[HISS] Ba2Sr2ZnAu (P-4m2): calculated band gap Eg = 0.00 eV
[HSE] AgAlCl3Br (P1), on the lattice of AgGaCl3Br: calculated band gap Eg = 4.95 eV
[GGA-PBEsol] MnCu4In (F-43m), +2% uniaxial strain along [110]: calculated band gap Eg = 0.00 eV
[sX-LDA] lithium hexafluoroplumbate (P-31m): calculated band gap Eg = 5.98 eV